ReSi3 on amorphous Al2O3
functional: DFT (r2SCAN)
remark: a learned potential made the glass
work function of the separated electrode: 4.81 eV
work per unit area to separate the interface without relaxation: 1.48 J/m2

LuNb on amorphous HfO2
functional: DFT (r2SCAN)
remark: a learned potential made the glass
work function of the separated electrode: 3.15 eV
work per unit area to separate the interface without relaxation: 3.88 J/m2